DFT results

formula & space group & method & result & experimental value \\
\hline
Ti$_{4}$SiC$_{2}$O & P6$_{3}$/mmc & r2SCAN & density ρ 4.74 g/cm^3; formation energy with respect to competing phases 19 meV/atom; cohesive energy E$_{c}$ 6.60 eV atom⁻¹; electronic density of states at the Fermi level N(E$_{F}$) 0.26 per eV per atom & - \\
MgTiRuSi & F$\bar{4}$3m & r2SCAN & density ρ 5.90 g/cm^3; formation energy with respect to competing phases 210 meV/atom; cohesive energy E$_{c}$ 4.82 eV atom⁻¹ & - \\
La$_{3}$YSb$_{4}$Te$_{4}$ & P4mm & r2SCAN+rVV10 & density ρ 6.85 g/cm^3; formation energy with respect to competing phases 11 meV/atom; cohesive energy E$_{c}$ 4.63 eV atom⁻¹; electronic density of states at the Fermi level N(E$_{F}$) 0.21 per eV per atom & - \\
YAlC & Cmcm & vdW-DF-cx & density ρ 4.42 g/cm^3; formation energy with respect to competing phases -17 meV/atom; electronic density of states at the Fermi level N(E$_{F}$) 0.14 per eV per atom & - \\
BaLa5In2 & P4/mmm & PBEsol & density ρ 6.93 g/cm^3; formation energy with respect to competing phases 62 meV/atom; electronic density of states at the Fermi level N(E$_{F}$) 1.14 per eV per atom & - \\
AgPSe & Cmc2$_{1}$ & r2SCAN & density ρ 5.23 g/cm^3; formation energy with respect to competing phases 72 meV/atom; cohesive energy E$_{c}$ 3.00 eV atom⁻¹ & - \\
FeB$_{2}$O$_{4}$ & I$\bar{4}$ & r2SCAN+U & density ρ 3.94 g/cm^3; formation energy with respect to competing phases 53 meV/atom & - \\
monoclinic gadolinium molybdate & - & r2SCAN & density ρ 5.64 g/cm^3; formation energy with respect to competing phases -20 meV/atom; cohesive energy E$_{c}$ 6.17 eV atom⁻¹ & Gd2Mo3O12 (phase not stated): density = 4.58 g/cm³ (single crystal) \\
Zr$_{5}$AlSi$_{2}$N & Cmcm & r2SCAN & density ρ 5.85 g/cm^3; formation energy with respect to competing phases 45 meV/atom; cohesive energy E$_{c}$ 6.17 eV atom⁻¹; electronic density of states at the Fermi level N(E$_{F}$) 0.61 per eV per atom & - \\
ScTi$_{3}$Mo$_{3}$ & R$\bar{3}$ & r2SCAN & density ρ 6.75 g/cm^3; formation energy with respect to competing phases 104 meV/atom; cohesive energy E$_{c}$ 4.99 eV atom⁻¹; electronic density of states at the Fermi level N(E$_{F}$) 0.93 per eV per atom & - \\
HgCdI4 & P2/m & r2SCAN & density ρ 5.91 g/cm^3; formation energy with respect to competing phases 32 meV/atom; cohesive energy E$_{c}$ 1.61 eV atom⁻¹ & - \\
HfGeO$_{4}$ (hafnium germanate) & I4$_{1}$/amd & r2SCAN & density ρ 7.51 g/cm^3; formation energy with respect to competing phases 20 meV/atom; cohesive energy E$_{c}$ 6.41 eV atom⁻¹ & - \\
TiW$_{3}$O$_{8}$ & P3m1 & r2SCAN+U & density ρ 9.23 g/cm^3 & - \\
Mg$_{4}$CdS$_{5}$ & I$\bar{4}$m2 & r2SCAN & density ρ 2.65 g/cm^3; formation energy with respect to competing phases 27 meV/atom; cohesive energy E$_{c}$ 3.75 eV atom⁻¹ & - \\
SiTe & R3m & r2SCAN & density ρ 5.11 g/cm^3; cohesive energy E$_{c}$ 3.20 eV atom⁻¹; electronic density of states at the Fermi level N(E$_{F}$) 0.015 per eV per atom & - \\
Li$_{3}$Ti$_{5}$O$_{8}$ & C2 & r2SCAN & density ρ 4.54 g/cm^3; formation energy with respect to competing phases 43 meV/atom; cohesive energy E$_{c}$ 5.99 eV atom⁻¹; electronic density of states at the Fermi level N(E$_{F}$) 0.26 per eV per atom & - \\